First-principles data

monoclinic AuCu4Ag2In2 in C2/m, #12 by PBEsol (remark: doubtful: the cell and its end members may not have kept one structure) => energy of mixing ΔE_mix (reference states: AuAg6In2 and AuCu6In2, both in space group C2/m) 32.92 meV atom⁻¹